1. clean Mo(110), band of the antisymmetric deformation of CH3 bonded to N (the lower in wavenumber of 2 such; 2 modes per cell) at the reacting site before the step NMe2* → MeN=CH2* + H* (earlier: NMe2 is adsorbed alone), 1.1 nm² surface cell: r2SCAN+rVV10 (remark: such values missed their lab check in r2SCAN+rVV10) position of the band's lowest-lying mode in the harmonic approximation 1374 cm-1, harmonic frequency ω of the band's highest-frequency mode 1390 cm-1
2. a-Si3N4 with NH2 and NH surface densities of 4.3 and 4.3 nm⁻², band of the scissor of NH2 bonded to Si (4 modes per cell) at the reacting site before the step N-H* + SiMe3(NMe2) → N-SiMe3* + HNMe2, 1.2 nm² surface cell: r2SCAN+rVV10 (remark: such values missed their lab check in r2SCAN+rVV10; one small patch, and a learned potential made the glass) position of the band's lowest-lying mode in the harmonic approximation 1529 cm-1, harmonic frequency ω of the band's highest-frequency mode 1594 cm-1, harmonic frequency (E ⊥ surface) 1566 cm-1, harmonic wavenumber for an electric field parallel to the surface 1539 cm-1
3. hydroxylated α-Al2O3(0001) surface with 15.3 bridging OH groups per nm², band of the bend of OH bonded to two Al (the highest in wavenumber of 3 such; 5 modes per cell) at the reacting site before the step Ru(dmbd)(CO)3 → Ru(dmbd)(CO)2* + CO (dmbd = 2,3-dimethylbutadiene), 1.4 nm² surface cell: r2SCAN+rVV10 (remark: such values missed their lab check in r2SCAN+rVV10) position of the band's lowest-lying mode in the harmonic approximation 887 cm-1, harmonic frequency ω of the band's highest-frequency mode 969 cm-1
4. Si(110) covered with hydrogen except at the reacting site, band of the bend of SiH bonded to three Si (4 modes per cell) beside the reacting site before the step SiH2Cl2(g) → SiHCl2* + H* (at two bonded surface atoms (bare Si and bare Si)), 1.3 nm² surface cell: r2SCAN+rVV10 position of the band's lowest-lying mode in the harmonic approximation 606 cm-1, harmonic frequency ω of the band's highest-frequency mode 650 cm-1
5. a-SiO2 with 4.1 surface OH sites per nm², band of the skeletal bend at Si bonded to C, two N and O (mixed with the skeletal bend at N bonded to two C and Si; 2 modes per cell) at the reacting site after the step O-H* + SiMe2(NMe2)2 → O-SiMe(NMe2)2* + CH4, 1.5 nm² surface cell: r2SCAN+rVV10 (remark: such values missed their lab check in r2SCAN+rVV10; one small patch, and a learned potential made the glass; the product may have lower forms) position of the band's lowest-lying mode in the harmonic approximation 416 cm-1, harmonic frequency ω of the band's highest-frequency mode 435 cm-1
6. clean Al(111), band of the Al-Cl stretch of Cl bonded to Al and Mo (mixed with the motion of the slab's own bonds; the lower in wavenumber of 2 such; 2 modes per cell) at the reacting site after the step MoCl4* → MoCl3* + Cl* (earlier: MoCl5 dissociates at its bond to Cl), 1.1 nm² surface cell: r2SCAN+rVV10 (remark: such values missed their lab check in r2SCAN+rVV10; the product may have lower forms) position of the band's lowest-lying mode in the harmonic approximation 366 cm-1, harmonic frequency ω of the band's highest-frequency mode 371 cm-1
7. clean Ir(111), band of the antisymmetric C-H stretch of CH3 bonded to Al (2 modes per cell) at the reacting site before the step Cl* + AlMe2* → AlMe2Cl (earlier: AlMe2Cl monomer dissociates at its bond to Cl), 1.0 nm² surface cell: r2SCAN+rVV10 (remark: such values missed their lab check in r2SCAN+rVV10) position of the band's lowest-lying mode in the harmonic approximation 3093 cm-1, harmonic frequency ω of the band's highest-frequency mode 3099 cm-1
8. hydroxylated monoclinic HfO2(-111), with 2.3 terminal OH and 2.3 bridging OH per nm², band of the O-H stretch of weakly hydrogen-bonded OH bonded to Hf (2 modes per cell) at the reacting site after the step Mo(CO)6 → Mo(CO)5* + CO, 1.3 nm² cell: r2SCAN+rVV10 (remark: such values missed their lab check in r2SCAN+rVV10; the product may have lower forms) position of the band's lowest-lying mode in the harmonic approximation 3798 cm-1, harmonic frequency ω of the band's highest-frequency mode 3805 cm-1
9. AlN(10-10), with one NH2 on each top Al and one H on each top N, band of the rock of NH2 bonded to Hf (the lower in wavenumber of 2 such; 2 modes per cell) at the reacting site before the step N-H* + N-Hf(NH2)3* → (N)2Hf(NH2)2* + NH3 (earlier: HfCl4 binds at N-H and loses Cl as HCl, then NH3 replaces the grafted group's Cl with NH2, releasing HCl (three times)), 0.9 nm² cell: r2SCAN+rVV10 (remark: less sure, as it couples to atoms that were held) position of the band's lowest-lying mode in the harmonic approximation 494 cm-1, harmonic frequency ω of the band's highest-frequency mode 507 cm-1, harmonic frequency (E ⊥ surface) 507 cm-1, harmonic wavenumber for an electric field parallel to the surface 502 cm-1
10. clean Cu(100), band of the umbrella of CH3 bonded to N (mixed with the antisymmetric deformation of CH3 bonded to Si; 2 modes per cell) at the reacting site after the step SiMe3(NMe2) → SiMe3* + NMe2*, 1.0 nm² surface cell: r2SCAN+rVV10 (remark: such values missed their lab check in r2SCAN+rVV10; the product may have lower forms) position of the band's lowest-lying mode in the harmonic approximation 1402 cm-1, harmonic frequency ω of the band's highest-frequency mode 1428 cm-1
11. bare Ru(0001), band of the antisymmetric deformation of CH3 bonded to N (the lower in wavenumber of 2 such; 2 modes per cell) at the reacting site before the step SiMe3* → SiMe2* + Me* (earlier: SiMe3(NMe2) dissociates at its bond to NMe2), 1.0 nm² cell: r2SCAN+rVV10 (remark: such values missed their lab check in r2SCAN+rVV10) position of the band's lowest-lying mode in the harmonic approximation 1362 cm-1, harmonic frequency ω of the band's highest-frequency mode 1381 cm-1
12. a-InGaZnO4 with 6.9 surface OH sites per nm², band of the symmetric C-H stretch of CH2 bonded to C and O (3 modes per cell) at the reacting site after the step O-H* + Si(OEt)4 → O-Si(OEt)3* + EtOH, 1.2 nm² surface cell: r2SCAN+rVV10 (remark: such values missed their lab check in r2SCAN+rVV10; one small patch, and a learned potential made the glass; the product may have lower forms) position of the band's lowest-lying mode in the harmonic approximation 2985 cm-1, harmonic frequency ω of the band's highest-frequency mode 3019 cm-1
13. zinc-blende ZnS(110), with one H2S for each top Zn, a third of them split into SH and H, band of the umbrella of CH3 bonded to Si (3 modes per cell) at the reacting site after the step S-H* + SiMe3(NMe2) → S-SiMe3* + HNMe2, 1.2 nm² cell: r2SCAN+rVV10 (remark: the product may have lower forms) position of the band's lowest-lying mode in the harmonic approximation 1259 cm-1, harmonic frequency ω of the band's highest-frequency mode 1272 cm-1, harmonic frequency (E ⊥ surface) 1267 cm-1, harmonic wavenumber for an electric field parallel to the surface 1262 cm-1